LiMnI4 (P2/m) by DFT-LDA → net magnetization 0.7 Bohr magnetons per atom
Fe3MnNi12 (P4/mmm, no. 123), +0.5% strain applied along the [110] axis by r2SCAN meta-GGA → net magnetization 1.3 Bohr magnetons per atom
ordered Ba0.5Ca0.5Mn2Sb2 (Pm, no. 6) by WC → net magnetization 0.9 Bohr magnetons per atom
As2BaCaMnO2Zn2 (I4mm, no. 107) by HSE06 hybrid DFT (remark: doubtful: the k-mesh, or the interpolation on it, may be too coarse) → net magnetization 0.5 Bohr magnetons per atom
MnO6RuSr2 (I4/m, no. 87) by r2SCAN meta-GGA (remark: not the ground state; doubtful: the run may have ended in a false, metastable or unconverged electronic or spin state) → net magnetization 0.3 Bohr magnetons per atom
GaMnTa (I4mm, no. 107) by GGA-PBEsol → net magnetization 0.2 Bohr magnetons per atom
InRh2U2 (P4/mbm, no. 127) by r2SCAN meta-GGA → net magnetization 0.9 Bohr magnetons per atom
CrRh5 (Cmmm, no. 65) by r2SCAN meta-GGA → net magnetization 0.1 Bohr magnetons per atom
FeSbTi (P6_3mc, no. 186) by HSE06 hybrid DFT (remark: doubtful) → net magnetization 0.5 Bohr magnetons per atom
Co5IrSc6 (Cmmm, no. 65), +4.5% strain applied along the [001] axis by HSE06 hybrid DFT → net magnetization 0.1 Bohr magnetons per atom
MnNi12Pt3 (P4/mmm, no. 123), in the MnCo3Ni12 lattice by HSE06 hybrid DFT → net magnetization 0.9 Bohr magnetons per atom
Cr2FeGa (F-43m, no. 216) by AM05 (remark: doubtful) → net magnetization 0.2 Bohr magnetons per atom
CoCu4Ni3 (Cmm2, no. 35) by DFT-LDA → net magnetization 0.3 Bohr magnetons per atom
Br6NbV (Fm-3m, no. 225), at p = 3 GPa by SCAN → net magnetization 0.2 Bohr magnetons per atom
FeS2Se2W (C2/m, no. 12) by r2SCAN+rVV10 → net magnetization 0.5 Bohr magnetons per atom
Ni (nickel) by r2SCAN+rVV10 → net magnetization 0.7 Bohr magnetons per atom [observed: saturation moment per atom = 0.6 μB (fcc)]